Simulation summary

When SiO<sub>2</sub> with the CAN topology at 346 K and 8 bar is calculated with PBE-D3(BJ), the lattice energy relative to the quartz form is 10.4 kJ/mol per T.

We ran PBE-D3(BJ) on AlPO<sub>4</sub> with the CAN topology at 305 K and 1 bar and found that its lattice energy relative to the quartz form is 10.4 kJ/mol per T.

We ran PBE-D3(BJ) on BPO<sub>4</sub> (ATS topology) at T = 380 K and p = 8 bar and found that its lattice energy relative to the quartz form is 2.84 kJ/mol per T.

We ran PBE-D3(BJ) on GeO<sub>2</sub> (ATS topology) at T = 300 K and p = 6 bar and found that its lattice energy relative to the quartz form is 13.8 kJ/mol per T.

We ran PBE-D3(BJ) on AlAsO<sub>4</sub> with the CAN topology at 310 K and 1 bar and found that its lattice energy relative to the quartz form is 12.6 kJ/mol per T.

We ran PBE-D3(BJ) on LAU-type GaPO4 at 380 K and 3 bar and found that its lattice energy relative to the quartz form is 11.9 kJ/mol per T.